crystal  symmetry  case  theory  remark  result
1T-vanadium ditelluride  -  [1-100], [11-20] shear strain component = +4.5%  r²SCAN+D3(BJ)  -  lowest optical-branch frequency at the BZ center (negative for an imaginary mode) 102.2 cm⁻¹
COS (carbonyl sulfide)  No. 160  under 1.5 GPa pressure  MACE-MPA-0+D3(BJ) (machine-learned potential)  -  lowest optical-branch frequency at the BZ center (negative for an imaginary mode) 109.2 cm⁻¹
Zn3AuRh2  No. 65  -  DFT-r2SCAN  -  lowest optical-branch frequency at the BZ center (negative for an imaginary mode) 78.07 cm⁻¹
BeCd2SeTe2  No. 156  -  PET-OMAD-S (machine-learned potential)  -  lowest optical-branch frequency at the BZ center (negative for an imaginary mode) 12.96 cm⁻¹
Ni3InSn2  P6/mmm  +1.5% biaxial strain in the (0001) plane  DFT-r2SCAN  -  lowest optical-branch frequency at the BZ center (negative for an imaginary mode) 87.53 cm⁻¹
PbCs2F2Cl2  No. 139  -  SevenNet-l3i5 (machine-learned potential)  -  lowest optical-branch frequency at the BZ center (negative for an imaginary mode) 34.11 cm⁻¹
RhAuZr  No. 107  -  SevenNet-0 (machine-learned potential)  -  lowest optical-branch frequency at the BZ center (negative for an imaginary mode) 88.47 cm⁻¹
C3Ge2Si  No. 44  -  DFT-r2SCAN  -  lowest optical-branch frequency at the BZ center (negative for an imaginary mode) 187.4 cm⁻¹; lattice thermal conductivity (κxx + κyy + κzz)/3 at 300 K 125.4 W m⁻¹ K⁻¹; isotropic average of the lattice thermal conductivity tensor at 300 K in the absence of isotopic disorder 159.1 W m⁻¹ K⁻¹
AuMoZr2  No. 225  (001) plane strained biaxially by +3%  DFT (LDA)  -  lowest optical-branch frequency at the BZ center (negative for an imaginary mode) 124.6 cm⁻¹
Mn3HgSe3Te  No. 156  -  DFT-PBEsol  not the ground state  lowest optical-branch frequency at the BZ center (negative for an imaginary mode) 21.40 cm⁻¹
CuAg3  No. 221  -  rev-vdW-DF2  -  lowest optical-branch frequency at the BZ center (negative for an imaginary mode) 110.1 cm⁻¹
Mg8SeSTe6  No. 6  +1% axial strain in the [010] direction  DFT-r2SCAN  -  lowest optical-branch frequency at the BZ center (negative for an imaginary mode) 44.28 cm⁻¹
Cd5MgTe6  No. 21  -  DFT-r2SCAN  -  lowest optical-branch frequency at the BZ center (negative for an imaginary mode) 35.50 cm⁻¹
In4LaCa  No. 44  -1% axial strain in the [100] direction  DFT-PBEsol  -  lowest optical-branch frequency at the BZ center (negative for an imaginary mode) 35.53 cm⁻¹
AlGaIn2O6  No. 187  under 5 GPa pressure  DFT-r2SCAN  -  lowest optical-branch frequency at the BZ center (negative for an imaginary mode) 92.62 cm⁻¹; lattice thermal conductivity (κxx + κyy + κzz)/3 at 300 K 29.24 W m⁻¹ K⁻¹; lattice thermal conductivity perpendicular to the c axis at 300 K 30.96 W m⁻¹ K⁻¹; lattice thermal conductivity in the c direction at 300 K 25.79 W m⁻¹ K⁻¹; isotropic average of the lattice thermal conductivity tensor at 300 K in the absence of isotopic disorder 29.36 W m⁻¹ K⁻¹
HgCd3Se2Te2  No. 156  -  vdW-DF2  -  lowest optical-branch frequency at the BZ center (negative for an imaginary mode) 15.14 cm⁻¹
ordered Cd0.5Hg0.5S  No. 115  under 4 GPa pressure  DFT-HSE06  -  lowest optical-branch frequency at the BZ center (negative for an imaginary mode) 21.55 cm⁻¹
SiGe3O8  P-4  -1.2% biaxial strain in the (001) plane  DFT-PBEsol  -  lowest optical-branch frequency at the BZ center (negative for an imaginary mode) 43.66 cm⁻¹
Nb5Ti  No. 65  under 5 GPa pressure  DFT-PBEsol  -  lowest optical-branch frequency at the BZ center (negative for an imaginary mode) 114.5 cm⁻¹
ThOsH6  R-3m  -  PBEsol0  -  lowest optical-branch frequency at the BZ center (negative for an imaginary mode) 66.72 cm⁻¹
Ni2VSi3  No. 115  -  SevenNet-l3i5 (machine-learned potential)  -  lowest optical-branch frequency at the BZ center (negative for an imaginary mode) 153.3 cm⁻¹
SnCdS3  No. 62  -  PET-OMAD-S (machine-learned potential)  -  lowest optical-branch frequency at the BZ center (negative for an imaginary mode) -92.37 cm⁻¹
CuPt2Ta  No. 47  -  EAM (force field)  -  lowest optical-branch frequency at the BZ center (negative for an imaginary mode) 37.93 cm⁻¹
CaCd2Sb2  P-3m1  at 8 GPa  DFT-r2SCAN  -  lowest optical-branch frequency at the BZ center (negative for an imaginary mode) 58.69 cm⁻¹
Cd5SSe3Te  No. 160  -  DFT-r2SCAN  -  lowest optical-branch frequency at the BZ center (negative for an imaginary mode) 22.04 cm⁻¹
Cu3MgB  No. 38  -  MACE-MPA-0 (machine-learned potential)  -  lowest optical-branch frequency at the BZ center (negative for an imaginary mode) 64.36 cm⁻¹
GePb2Te3  No. 164  under 2 GPa pressure  DFT-PBEsol  -  lowest optical-branch frequency at the BZ center (negative for an imaginary mode) 48.54 cm⁻¹
L12 Rh3V  -  +2.4% axial strain in the [001] direction  DFT-HSE06  -  lowest optical-branch frequency at the BZ center (negative for an imaginary mode) 92.04 cm⁻¹
KAuO2  Cmcm  +1.5% biaxial strain in the (001) plane  DFT-PBEsol  -  lowest optical-branch frequency at the BZ center (negative for an imaginary mode) 79.93 cm⁻¹; average high-frequency dielectric constant 3.497; long-wavelength index of refraction (isotropic average) 1.870
MgSiO3 post-perovskite  Cmcm  -  DFT-PBEsol  -  lowest optical-branch frequency at the BZ center (negative for an imaginary mode) 207.5 cm⁻¹
Cu2RuW  No. 119  -  PET-OMat-S (machine-learned potential)  -  lowest optical-branch frequency at the BZ center (negative for an imaginary mode) 135.8 cm⁻¹
CaMg2Cd2  I4/mmm  -  HSE12s  -  lowest optical-branch frequency at the BZ center (negative for an imaginary mode) 70.61 cm⁻¹